First-principles data

Crystal & Symmetry & Case & Functional & Result \\
\hline
barium yttrium oxide & Cmcm & neutral vacant Y site, 28-atom cell, from the pure elements & DFT-r2SCAN & formation energy 12.99 eV \\
InGaAl2P4 & I-42m & neutral Ga-on-Al antisite defect, 40-atom cell & r2SCANh & calculated widest gap near the Fermi level 2.429 eV; calculated gap between filled and empty levels 2.429 eV \\